DFT results

gaseous ScH2(OH), name: dihydrido(hydroxo)scandium by binary-encounter-Bethe (BEB) theory on Hartree-Fock orbitals with an ωB97M-V threshold (remark: not checked against measurements; Hartree-Fock's electronic state may differ from DFT's) → electron collisional ionisation rate coefficient in a Maxwellian plasma with kT_e = 2 eV 2.7e-16 m³/s, electron collisional ionisation rate coefficient in a Maxwellian plasma with kT_e = 3 eV 2e-15 m³/s, electron collisional ionisation rate coefficient in a Maxwellian plasma with kT_e = 5 eV 1.2e-14 m³/s, electron collisional ionisation rate coefficient in a Maxwellian plasma with kT_e = 10 eV 5.3e-14 m³/s
gaseous SiCpH3, name: (cyclopentadienyl)silane by binary-encounter-Bethe (BEB) theory on Hartree-Fock orbitals with an ωB97M-V threshold (remark: not checked against measurements) → electron collisional ionisation rate coefficient in a Maxwellian plasma with kT_e = 2 eV 5.2e-16 m³/s, electron collisional ionisation rate coefficient in a Maxwellian plasma with kT_e = 3 eV 3.6e-15 m³/s, electron collisional ionisation rate coefficient in a Maxwellian plasma with kT_e = 5 eV 2.2e-14 m³/s, electron collisional ionisation rate coefficient in a Maxwellian plasma with kT_e = 10 eV 1.1e-13 m³/s
gaseous AlOF, name: fluorooxoaluminium by binary-encounter-Bethe (BEB) theory on Hartree-Fock orbitals with an ωB97M-V threshold (remark: not checked against measurements) → electron collisional ionisation rate coefficient in a Maxwellian plasma with kT_e = 2 eV 1.4e-16 m³/s, electron collisional ionisation rate coefficient in a Maxwellian plasma with kT_e = 3 eV 1.1e-15 m³/s, electron collisional ionisation rate coefficient in a Maxwellian plasma with kT_e = 5 eV 7.2e-15 m³/s, electron collisional ionisation rate coefficient in a Maxwellian plasma with kT_e = 10 eV 3.6e-14 m³/s
gaseous AlHMe2, name: hydridodimethylaluminium (DMAH) by binary-encounter-Bethe (BEB) theory on Hartree-Fock orbitals with an ωB97M-V threshold (remark: not checked against measurements) → electron collisional ionisation rate coefficient in a Maxwellian plasma with kT_e = 2 eV 2.3e-16 m³/s, electron collisional ionisation rate coefficient in a Maxwellian plasma with kT_e = 3 eV 2e-15 m³/s, electron collisional ionisation rate coefficient in a Maxwellian plasma with kT_e = 5 eV 1.4e-14 m³/s, electron collisional ionisation rate coefficient in a Maxwellian plasma with kT_e = 10 eV 7.1e-14 m³/s
gaseous GeMe, name: methylgermanium by binary-encounter-Bethe (BEB) theory on Hartree-Fock orbitals with an ωB97M-V threshold (remark: not checked against measurements) → electron collisional ionisation rate coefficient in a Maxwellian plasma with kT_e = 2 eV 1e-15 m³/s, electron collisional ionisation rate coefficient in a Maxwellian plasma with kT_e = 3 eV 4.7e-15 m³/s, electron collisional ionisation rate coefficient in a Maxwellian plasma with kT_e = 5 eV 2e-14 m³/s, electron collisional ionisation rate coefficient in a Maxwellian plasma with kT_e = 10 eV 7.3e-14 m³/s
gaseous AlCl2(OH2), name: aquadichloroaluminium by binary-encounter-Bethe (BEB) theory on Hartree-Fock orbitals with an ωB97M-V threshold (remark: not checked against measurements) → electron collisional ionisation rate coefficient in a Maxwellian plasma with kT_e = 2 eV 5.8e-16 m³/s, electron collisional ionisation rate coefficient in a Maxwellian plasma with kT_e = 3 eV 3.5e-15 m³/s, electron collisional ionisation rate coefficient in a Maxwellian plasma with kT_e = 5 eV 1.9e-14 m³/s, electron collisional ionisation rate coefficient in a Maxwellian plasma with kT_e = 10 eV 8.9e-14 m³/s
gaseous SiHFCl, name: chlorofluorosilyl radical by binary-encounter-Bethe (BEB) theory on Hartree-Fock orbitals with an ωB97M-V threshold (remark: not checked against measurements) → electron collisional ionisation rate coefficient in a Maxwellian plasma with kT_e = 2 eV 1.7e-16 m³/s, electron collisional ionisation rate coefficient in a Maxwellian plasma with kT_e = 3 eV 1.3e-15 m³/s, electron collisional ionisation rate coefficient in a Maxwellian plasma with kT_e = 5 eV 8.6e-15 m³/s, electron collisional ionisation rate coefficient in a Maxwellian plasma with kT_e = 10 eV 4.6e-14 m³/s
gaseous W(O)H2, name: dihydridooxotungsten by binary-encounter-Bethe (BEB) theory on Hartree-Fock orbitals with an ωB97M-V threshold (remark: not checked against measurements; Hartree-Fock's electronic state may differ from DFT's) → electron collisional ionisation rate coefficient in a Maxwellian plasma with kT_e = 2 eV 1.5e-16 m³/s, electron collisional ionisation rate coefficient in a Maxwellian plasma with kT_e = 3 eV 1.3e-15 m³/s, electron collisional ionisation rate coefficient in a Maxwellian plasma with kT_e = 5 eV 9.2e-15 m³/s, electron collisional ionisation rate coefficient in a Maxwellian plasma with kT_e = 10 eV 4.8e-14 m³/s
gaseous GeCl2(OMe2), name: dichloro(dimethyl ether)germanium by binary-encounter-Bethe (BEB) theory on Hartree-Fock orbitals with an ωB97M-V threshold (remark: not checked against measurements) → electron collisional ionisation rate coefficient in a Maxwellian plasma with kT_e = 2 eV 4.1e-16 m³/s, electron collisional ionisation rate coefficient in a Maxwellian plasma with kT_e = 3 eV 3.3e-15 m³/s, electron collisional ionisation rate coefficient in a Maxwellian plasma with kT_e = 5 eV 2.2e-14 m³/s, electron collisional ionisation rate coefficient in a Maxwellian plasma with kT_e = 10 eV 1.1e-13 m³/s
gaseous TiF3(NH3), name: amminetrifluorotitanium by binary-encounter-Bethe (BEB) theory on Hartree-Fock orbitals with an ωB97M-V threshold (remark: not checked against measurements; Hartree-Fock's electronic state may differ from DFT's) → electron collisional ionisation rate coefficient in a Maxwellian plasma with kT_e = 2 eV 1e-16 m³/s, electron collisional ionisation rate coefficient in a Maxwellian plasma with kT_e = 3 eV 7.3e-16 m³/s, electron collisional ionisation rate coefficient in a Maxwellian plasma with kT_e = 5 eV 5.6e-15 m³/s, electron collisional ionisation rate coefficient in a Maxwellian plasma with kT_e = 10 eV 3.9e-14 m³/s
gaseous HfMeCl2, name: dichloro(methyl)hafnium by binary-encounter-Bethe (BEB) theory on Hartree-Fock orbitals with an ωB97M-V threshold (remark: not checked against measurements; Hartree-Fock's electronic state may differ from DFT's) → electron collisional ionisation rate coefficient in a Maxwellian plasma with kT_e = 2 eV 4.9e-16 m³/s, electron collisional ionisation rate coefficient in a Maxwellian plasma with kT_e = 3 eV 3.3e-15 m³/s, electron collisional ionisation rate coefficient in a Maxwellian plasma with kT_e = 5 eV 2e-14 m³/s, electron collisional ionisation rate coefficient in a Maxwellian plasma with kT_e = 10 eV 1e-13 m³/s
gaseous Mo(NMe2)4, name: tetrakis(dimethylamido)molybdenum by binary-encounter-Bethe (BEB) theory on Hartree-Fock orbitals with an ωB97M-V threshold (remark: not checked against measurements; its ionization threshold is unsure; Hartree-Fock's electronic state may differ from DFT's) → electron collisional ionisation rate coefficient in a Maxwellian plasma with kT_e = 2 eV 2.7e-15 m³/s, electron collisional ionisation rate coefficient in a Maxwellian plasma with kT_e = 3 eV 1.3e-14 m³/s, electron collisional ionisation rate coefficient in a Maxwellian plasma with kT_e = 5 eV 5.9e-14 m³/s, electron collisional ionisation rate coefficient in a Maxwellian plasma with kT_e = 10 eV 2.7e-13 m³/s